Simulation summary

| Formula | Symmetry | Method | Formation energy [eV per atom] |
|---|---|---|---|
| lanthanum mercury oxide La2HgO4 | C2/m, No. 12 | r²SCAN | -2.82 |
| sodium beryllium hydride NaBeH3 | Pm-3m, No. 221 | r²SCAN | -0.12 |